DFT results

formula	space group	method	net magnetic moment [μB per atom]
GaSi2As	R3m	r2SCAN	0.0
CaMgMn2O4	Cmmm	r2SCAN	0.0
Si6As8Se3	P31m	r2SCAN+D4	0.0
BOF	Pbca	r2SCAN	0.0
PbLa4Ti4O15	P-3c1	PBEsol	0.0
ZnBe3Se4	P6_3mc	r2SCAN	0.0
BiAl2Sn3P2Se4S8I	P1	r2SCAN+rVV10	0.0
K3TeSe2Cl	Amm2	r2SCAN+rVV10	0.0